HfRu2Te6 in Pnnm, orthorhombic was studied in r²SCAN+rVV10, where its formation energy equals -0.36 eV per atom.
O8SSc2Se2Zr4 in P63/mmc, hexagonal was studied in r²SCAN+rVV10, where its formation energy equals -3.25 eV per atom.
Cl2F4K2Re in C2/m, monoclinic was studied in r2SCAN, where its formation energy equals -2.35 eV per atom.
Within r²SCANh, ordered Mg3Sb0.5As1.5 in Ia-3, cubic is found to have a formation energy of -0.73 eV per atom.